With HSE06, we obtain for PdNiPtSi2 (space group Pmc21) a DOS near EF (about ±0.2 eV) of 0.102 states/eV per atom.
Calculations on ZrPt3 (space group I4/mmm) with r²SCAN yield a density of 17.11 g/cm^3, an avg. NN distance rNN of 2.823 Å, a unit cell dimension a of 3.993 Å, a c-axis lattice parameter of 8.234 Å and an average nearest-neighbor distance at the 12-coordinate Pt site of 2.853 Å.